{"compound": "BeHg3Te4", "space_group": "#38", "system": "Bi replacing Te (next to 1 Be and 3 Hg), 1 in 16", "method": "BEEF-vdW", "remark": "doubtful: it includes the strain energy of another functional's geometry", "substitution energy [eV]": 1.16}
{"compound": "CoHfRuSc", "space_group": "#216", "system": "Rh replacing Co, 1 in 8", "method": "HSE06", "remark": "doubtful: the cells may be in different spin or electronic states, so their differences needn't come from the stated change", "substitution energy [eV]": -5.76}
{"compound": "In2Pd2RhSnY3", "space_group": "#8", "system": "neutral Y vacancy (site 2 of 2), 27-atom cell, from the pure elements", "method": "r2SCAN", "formation energy [eV]": 3.40}
{"compound": "GeS2", "space_group": "#43", "system": "Mn replacing Ge (site 1 of 2), 1 in 12", "method": "r2SCAN", "net spin moment of the cell [μB]": 3, "largest spin moment on one atom [μB]": 2.922}
{"compound": "BTe4Zr4", "space_group": "#12", "system": "(010) surface plane, 3.7 Å film", "method": "r2SCAN", "work function [eV]": 4.05}
{"compound": "La3P2S", "space_group": "P-3m1", "system": "(11-20) surface, 6.3 Å film", "method": "HSE06", "remark": "doubtful: it includes the strain energy of another functional's geometry", "surface energy [J/m²]": 1.29}
{"compound": "GeMgSr", "space_group": "#62", "system": "(100) surface plane, 3.9 Å film", "method": "SCAN", "remark": "doubtful: it includes the strain energy of another functional's geometry", "surface energy [J/m²]": 0.92}
{"compound": "Ge3Si3N8", "space_group": "P3", "system": "neutral Ge vacancy (site 1 of 2), 28-atom cell", "method": "r2SCAN", "mean outward shift of the defect site's first shell of neighbours [Å]": 0.110, "largest shift of a host atom [Å]": 0.238}
{"compound": "Ni9ZnSi2", "space_group": "P4/mmm", "system": "neutral Zn-on-Si antisite, 48-atom cell, from the pure elements", "method": "r2SCAN", "formation energy [eV]": 1.34}
{"compound": "NiSe", "space_group": "R-3m", "system": "sheet, 2 layers", "method": "HSE06+D3(BJ)", "work function [eV]": 5.02}
{"compound": "Au2CoCuSn4", "space_group": "#156", "system": "(11-20) surface plane, 10.3 Å film", "method": "r2SCAN", "density of states within about 0.2 eV of the Fermi level [states/eV per atom]": 0.593}
{"compound": "AlAs2In2P", "space_group": "#119", "system": "(100) surface plane, 4.2 Å film", "method": "LDA", "electron affinity [eV]": 3.70}
{"compound": "FrRb3Te2", "space_group": "#115", "system": "neutral Rb vacancy (site 3 of 3), 24-atom cell, from the pure elements", "method": "PBEsol", "formation energy [eV]": 2.59}
{"compound": "D019 AlLa3", "system": "(0001) surface plane, 10.7 Å film", "method": "SevenNet-0 (machine-learned potential)", "surface energy [J/m²]": 0.48}
{"compound": "Na3ErCl6", "space_group": "P21/c", "system": "(010) surface, 3.6 Å film", "method": "CHGNet 0.3.0 (machine-learned potential)", "surface energy [J/m²]": 0.30}
{"compound": "ordered CoGe0.2Si0.8", "space_group": "#83", "method": "HSE06", "density of states within about 0.2 eV of the Fermi level [states/eV per atom]": 0.324}